Relaxed structures from a DFT study of a free-standing (101) film of 12 cation layers cut from polar orthorhombic (Pca21) Hf0.5Zr0.5O2; polar axis c, Hf and Zr in alternate planes, 1×2 cell, with 1 × (O²⁻ added on the positive face and O²⁻ taken off on the negative face) per 74 Å² cell

They can include metastable forms, forms that only their symmetry keeps from distorting, and reference structures, such as a clean host or a free molecule. Many lattices were held, and may come from another functional. Learned potentials proposed many of the starting structures, and made any amorphous part.

A film (24 Hf, 96 O and 24 Zr atoms), relaxed in r2SCAN+rVV10:
144
Lattice="5.0387 0 0 0 14.6084 0 0 0 35.8" pbc="T T F"
O 0.528 1.984 7.011
O 1.73 5.618 7.264
Zr 1.252 3.655 7.83
O 2.121 9.197 7.823
O 4.54 10.303 7.945
Hf 1.28 7.379 8.002
Hf 1.298 0.479 8.128
O 2.733 2.166 8.052
O 2.151 12.953 8.076
Zr 1.23 11.122 8.385
O 4.755 13.956 8.372
O 4.507 4.205 8.61
O 4.47 7.195 8.625
Zr 3.734 9.179 9.423
Zr 3.695 2.401 9.748
O 2.227 7.207 9.712
Hf 3.604 13.049 9.689
O 2.595 0.28 9.805
O 0.509 1.61 9.766
O 2.116 4.064 9.762
O 2.724 11.028 9.821
Hf 3.653 5.595 9.91
O 0.239 11.819 10.12
O 0.592 9.238 10.192
O 4.486 4.129 11.088
O 4.597 6.735 11.419
Zr 1.335 0.367 11.481
O 2.946 9.182 11.5
O 2.356 12.911 11.528
O 4.593 14.068 11.465
O 2.728 2.118 11.571
Zr 1.324 7.703 11.604
Hf 1.442 10.944 11.572
O 2.293 5.659 11.669
Hf 1.335 3.776 11.765
O 0.389 2.061 12.509
O 0.543 9.424 12.697
Zr 3.713 5.706 13.239
O 0.411 12.008 13.214
Zr 3.716 13.056 13.165
O 2.309 0.189 13.321
O 2.79 11.023 13.306
O 2.367 7.466 13.395
Hf 3.684 1.839 13.505
O 2.73 3.733 13.471
O 0.465 4.79 13.46
Hf 3.73 9.134 13.505
O 4.681 0.115 14.213
O 4.747 7.403 14.183
Zr 1.354 11.129 14.951
Zr 1.36 3.844 15.118
O 2.729 12.881 15.076
O 4.658 2.792 15.18
O 2.792 5.601 15.168
O 2.341 9.141 15.217
O 4.639 10.138 15.198
O 2.324 1.817 15.251
Hf 1.392 7.231 15.317
Hf 1.362 14.523 15.275
O 0.363 12.799 15.982
O 0.419 5.546 16.118
Zr 3.712 1.934 16.88
Zr 3.7 9.268 16.89
O 2.292 11.014 16.918
O 0.391 0.85 16.952
O 2.343 3.709 16.985
O 0.403 8.202 16.974
O 2.732 14.516 17.028
Hf 3.71 5.359 17.133
O 2.749 7.252 17.067
Hf 3.684 12.63 17.058
O 4.703 3.625 17.858
O 4.655 10.946 17.886
Zr 1.347 0.031 18.665
Zr 1.353 7.367 18.7
O 2.731 1.806 18.763
O 4.665 6.296 18.811
O 2.722 9.133 18.781
O 2.321 12.638 18.846
O 4.664 13.572 18.756
Hf 1.372 3.46 18.935
O 2.328 5.355 18.884
Hf 1.356 10.767 18.915
O 0.369 1.722 19.64
O 0.356 9.044 19.672
Zr 3.707 5.472 20.525
Zr 3.713 12.747 20.474
O 0.392 4.385 20.611
O 2.324 7.246 20.605
O 0.406 11.698 20.613
O 2.336 14.519 20.56
Hf 3.694 1.555 20.704
O 2.742 3.45 20.688
O 2.731 10.754 20.691
Hf 3.694 8.878 20.756
O 4.701 14.44 21.45
O 4.693 7.15 21.49
Zr 1.357 3.573 22.334
O 4.68 2.456 22.386
O 2.718 5.342 22.414
O 4.659 9.823 22.441
Zr 1.364 10.877 22.351
O 2.748 12.647 22.388
O 2.313 1.557 22.462
O 2.318 8.872 22.541
Hf 1.384 14.271 22.498
Hf 1.357 6.979 22.576
O 0.347 5.241 23.308
O 0.384 12.573 23.29
Zr 3.711 1.713 24.072
O 0.417 0.573 24.217
O 2.37 3.425 24.196
O 0.34 7.878 24.225
Zr 3.697 9.013 24.171
O 2.338 10.808 24.257
O 2.788 14.313 24.285
Hf 3.677 5.05 24.395
O 2.73 6.954 24.352
Hf 3.716 12.391 24.356
O 4.746 3.283 25.059
O 4.719 10.691 25.145
Zr 1.343 14.406 25.837
Zr 1.31 7.067 25.948
O 2.644 8.897 26.019
O 4.71 13.282 26.019
O 2.782 1.601 26.077
O 2.247 5.051 26.14
O 4.644 5.9 26.113
O 2.324 12.494 26.189
Hf 1.301 3.232 26.376
Hf 1.33 10.566 26.364
O 0.269 8.768 26.89
O 0.512 1.268 26.996
O 2.246 7.036 27.73
Zr 3.778 12.477 27.719
Hf 3.772 1.754 27.805
O 4.925 3.638 27.784
Zr 3.636 5.312 27.821
Hf 3.608 8.548 27.861
O 0.43 11.57 27.901
O 2.924 10.489 28.03
O 2.507 3.3 28.136
O 3.411 14.426 28.35
O 4.411 6.845 28.789

A film (24 Hf, 96 O and 24 Zr atoms), relaxed in r2SCAN+rVV10:
144
Lattice="5.0387 0 0 0 14.6084 0 0 0 35.8" pbc="T T F"
O 0.543 1.944 7.012
O 1.682 5.551 7.171
Zr 1.262 3.671 7.821
O 2.374 8.931 7.798
O 4.752 10.369 7.786
O 2.42 13.227 7.933
Hf 1.287 7.315 7.986
Hf 1.402 0.528 8.12
O 2.76 2.143 8.052
Zr 1.019 11.714 8.368
O 0.016 13.569 8.445
O 4.521 4.189 8.6
O 4.457 7.21 8.679
Zr 3.789 9.352 9.227
O 2.557 11.162 9.614
O 0.463 1.47 9.74
O 2.105 6.934 9.703
O 2.666 0.327 9.84
Zr 3.715 2.423 9.777
O 2.124 4.023 9.757
Hf 3.571 13.086 9.763
Hf 3.697 5.612 9.925
O 0.619 9.123 10.175
O 0.034 11.667 10.2
O 4.521 4.069 11.059
O 2.956 9.231 11.401
Zr 1.327 0.367 11.503
O 4.612 6.684 11.484
Zr 1.336 7.67 11.52
Hf 1.436 10.847 11.522
O 2.318 12.878 11.502
O 4.6 14.017 11.463
O 2.72 2.116 11.587
O 2.343 5.599 11.708
Hf 1.355 3.774 11.782
O 0.38 2.022 12.489
O 0.543 9.388 12.675
O 0.4 11.963 13.199
Zr 3.716 13.007 13.168
O 2.319 0.162 13.318
Zr 3.719 5.7 13.272
O 2.773 10.994 13.277
O 2.36 7.469 13.357
Hf 3.686 1.815 13.52
O 2.735 3.702 13.505
O 0.463 4.755 13.47
Hf 3.726 9.117 13.457
O 4.692 0.075 14.195
O 4.717 7.403 14.223
Zr 1.347 11.097 14.933
Zr 1.359 3.825 15.133
O 2.729 12.851 15.066
O 4.671 2.748 15.181
O 2.775 5.592 15.175
O 2.333 9.127 15.196
O 4.626 10.119 15.172
O 2.33 1.782 15.262
Hf 1.386 7.228 15.301
Hf 1.362 14.493 15.278
O 0.361 12.771 15.973
O 0.411 5.531 16.115
Zr 3.715 1.907 16.888
Zr 3.696 9.246 16.868
O 2.291 10.99 16.91
O 0.387 0.814 16.95
O 2.351 3.688 16.988
O 0.408 8.193 16.972
O 2.731 14.484 17.03
Hf 3.709 5.346 17.134
O 2.749 7.24 17.059
Hf 3.686 12.6 17.057
O 4.709 3.604 17.85
O 4.658 10.918 17.875
Zr 1.347 0.003 18.667
Zr 1.354 7.351 18.693
O 2.729 1.783 18.764
O 4.664 6.28 18.809
O 2.727 9.114 18.774
O 2.323 12.612 18.846
O 4.666 13.543 18.754
Hf 1.372 3.441 18.936
O 2.326 5.337 18.881
Hf 1.357 10.742 18.908
O 0.366 1.7 19.634
O 0.361 9.024 19.674
Zr 3.705 5.455 20.523
Zr 3.713 12.723 20.475
O 0.39 4.366 20.608
O 2.324 7.228 20.602
O 0.405 11.676 20.609
O 2.336 14.496 20.56
Hf 3.694 1.534 20.705
O 2.742 3.431 20.686
O 2.731 10.733 20.69
Hf 3.694 8.859 20.751
O 4.701 14.42 21.447
O 4.692 7.131 21.489
Zr 1.356 3.556 22.333
Zr 1.362 10.857 22.347
O 4.68 2.437 22.383
O 2.717 5.324 22.412
O 4.657 9.804 22.44
O 2.747 12.627 22.387
O 2.312 1.538 22.461
O 2.317 8.853 22.539
Hf 1.383 14.251 22.498
Hf 1.355 6.961 22.575
O 0.346 5.222 23.306
O 0.383 12.554 23.288
Zr 3.709 1.695 24.071
O 0.416 0.555 24.215
O 2.37 3.407 24.193
O 0.339 7.86 24.225
Zr 3.695 8.994 24.168
O 2.335 10.788 24.256
O 2.787 14.294 24.283
Hf 3.677 5.032 24.394
O 2.729 6.936 24.35
Hf 3.714 12.37 24.356
O 4.746 3.264 25.058
O 4.716 10.671 25.145
Zr 1.341 14.386 25.835
Zr 1.311 7.05 25.949
O 2.645 8.878 26.019
O 4.708 13.263 26.017
O 2.781 1.581 26.075
O 2.247 5.032 26.14
O 4.645 5.881 26.111
O 2.322 12.475 26.187
Hf 1.301 3.213 26.376
Hf 1.329 10.546 26.363
O 0.27 8.749 26.891
O 0.511 1.247 26.995
O 2.246 7.017 27.73
Zr 3.776 12.456 27.717
Hf 3.771 1.733 27.804
O 4.925 3.618 27.783
Zr 3.637 5.292 27.818
Hf 3.608 8.528 27.861
O 0.429 11.551 27.899
O 2.923 10.469 28.03
O 2.507 3.279 28.136
O 3.41 14.405 28.35
O 4.411 6.826 28.788
